First-principles data

According to r2SCAN, Ag1 Au1 (P-6m2) has an a-axis lattice constant of 2.889 Å and a length of lattice vector c of 4.817 Å. According to r2SCAN+SOC, Au-site Cd (11-fold site) in Au2 Sn2 Zn3 (P6$_3$/mmc) (1 in 12) has a density of electronic states g(E) within roughly 0.4 eV on either side of the Fermi level of 0.310 states/eV per atom. At the HSE06 level, neutral antisite Se on the S sublattice (site 2 of 5) in a sheet of Hf2 S5 Se1 Sn1 (27-atom cell) shows a thickness between the outermost atoms of 3.236 Å, a mean outward displacement of first-shell atoms from the defect site of 0.016 Å and a maximum change in position of a host atom of 0.059 Å. At the HISS level, a neutral O vacancy (site 12 of 12) in Nb4 O12 V1 (P1) (34-atom cell) (remark: doubtful) shows a calculated largest gap near E$_F$ of 2.299 eV. At the MACE-MPA-0 (machine-learned potential) level, Rb-site K in vacancy-ordered double perovskite rubidium hexachlorostannate(IV) (1 in 8) shows a ΔE$_{sub}$ of 0.15 eV. According to PBE0, a neutral Se interstitial in AgInSe2O8 (C2/m) (36-atom cell) has a calculated largest gap near E$_F$ of 3.433 eV and a calculated occupied-unoccupied gap of 3.433 eV. According to r2SCAN+D3(BJ), Bi substituting for Se (site 1 of 3) in ZrSn3Se8 (P2/m) (1 in 16) has a ΔE$_{sub}$ of 1.68 eV. According to HSE06, the Fe2 Ni4 Pt1 (010) surface (Cm) (3.9 Å film) has a net magnetization of 1.48 μB/atom. At the r2SCAN+SOC level, the As4 Ca3 Zn2 (010) surface (C2/m) (6.2 Å film) (remark: doubtful: it includes the strain energy of another functional's geometry) shows a surface formation energy of 0.91 J/m^2. At the r2SCAN level, neutral antisite As on the Ga sublattice (site 1 of 4) in ordered Ga$_{0.5}$Al$_{0.5}$As$_{0.125}$Sb$_{0.875}$ (P1) (32-atom cell, from the pure elements) shows an energy of formation of 1.66 eV. According to r2SCAN-L, Pt substituting for Au in La2AuGe (P4/mmm) (1 in 8) has a density of electronic states g(E) within roughly 0.4 eV on either side of the Fermi level of 0.807 states/eV per atom. At the PBEsol level, the (010) surface of Ti5TaCo6 (Cmmm) (6.3 Å film) shows an E$_{vac}$ − E$_F$ of 4.22 eV. According to HSE06, O5 S1 Ta2 Zn1 (P1) (middle pair) has a shortest S–S distance of 4.357 Å. According to r2SCAN, the Ba1 Zn1 (110) surface (Pm-3m) (5.6 Å film) has a surface formation energy of 0.47 J/m^2. According to r2SCAN, a neutral Cs vacancy in Cs2 F6 Mo1 (P-3m1) (27-atom cell) has a calculated largest gap near E$_F$ of 3.855 eV and a calculated occupied-unoccupied gap of 0.000 eV. At the r2SCAN level, Co1 Ge1 Ti1 (Cmc2$_1$) shows a density of electronic states g(E) within roughly 0.4 eV on either side of the Fermi level of 0.794 states/eV per atom.